Simulation summary

Ni(EtCp)2 adsorbed on Al/Ni-terminated NiAl(110) precovered with 4.9 C2H5 per nm², simulation cell of 1.64 nm² in the surface plane
functional: rev-vdW-DF2
d_max(C-C) within the adsorbate: 1.53 Å
longest nickel-carbon bond length in the adsorbate: 2.17 Å